Computed values

| formula | space group | functional | result |
|---|---|---|---|
| tellurite (TeO$_2$) | - | r2SCAN+rVV10 | density-of-states mass m$_d$* for holes 1.2 m₀; valence-band effective DOS at room temperature 3.3e+19 cm^-3; E(VB) − E(VB−1) 0.00 eV |
| HgAuBr4 | C2/c | r2SCAN+rVV10 | density-of-states mass m$_d$* for holes 6.2 m₀; valence-band effective DOS at room temperature 3.9e+20 cm^-3; separation of the two highest valence bands in the VBM spin channel 0.00 eV |
| C$_{18}$H$_{26}$Mo$_4$N$_6$O$_{14}$ | P$\bar{1}$, triclinic | r2SCAN+rVV10 | density-of-states mass m$_d$* for holes 11 m₀; valence-band effective DOS at room temperature 9.4e+20 cm^-3; E(VB) − E(VB−1) 0.12 eV |
| Bi1 Na1 S3 Sn1 | P2$_1$/m, monoclinic | r2SCAN+rVV10 | density-of-states mass m$_d$* for holes 2.3 m₀; valence-band effective DOS at room temperature 8.6e+19 cm^-3; E(VB) − E(VB−1) 0.14 eV |
| Rb3YU2Te6 | C2/m | HSE06 | density-of-states mass m$_d$* for holes 7.6 m₀; valence-band effective DOS at room temperature 5.2e+20 cm^-3 |
| I3 Lu1 O9 | P2$_1$/c, monoclinic | r2SCAN | density-of-states mass m$_d$* for holes 11 m₀; valence-band effective DOS at room temperature 9e+20 cm^-3; E(VB) − E(VB−1) 0.00 eV |
| Cl1 Ga1 O2 Sn1 | P2$_1$/m, monoclinic | r2SCAN+rVV10 | density-of-states mass m$_d$* for holes 2.5 m₀; valence-band effective DOS at room temperature 1e+20 cm^-3; E(VB) − E(VB−1) 0.88 eV |
| C$_2$H$_9$NO$_6$P$_2$ | P$\bar{1}$, triclinic | r2SCAN+rVV10 | density-of-states mass m$_d$* for holes 4.8 m₀; valence-band effective DOS at room temperature 2.6e+20 cm^-3; E(VB) − E(VB−1) 0.01 eV |
| Cl1 O2 Pa1 | Cmcm, orthorhombic | r2SCAN+rVV10 | density-of-states mass m$_d$* for holes 1.2 m₀; valence-band effective DOS at room temperature 3.4e+19 cm^-3; E(VB) − E(VB−1) 0.01 eV |
| Cl4 Cs1 P1 | C2/m, monoclinic | r2SCAN+rVV10 | density-of-states mass m$_d$* for holes 6.5 m₀; valence-band effective DOS at room temperature 4.1e+20 cm^-3; E(VB) − E(VB−1) 0.01 eV |
| Al1 Br1 Te1 | P2$_1$/c, monoclinic | r2SCAN+rVV10 | density-of-states mass m$_d$* for holes 1.3 m₀; valence-band effective DOS at room temperature 3.7e+19 cm^-3; E(VB) − E(VB−1) 0.03 eV |
| O4 Pt1 S1 | Ibam, orthorhombic | r2SCAN+rVV10 | density-of-states mass m$_d$* for holes 4.2 m₀; valence-band effective DOS at room temperature 2.2e+20 cm^-3; E(VB) − E(VB−1) 0.08 eV |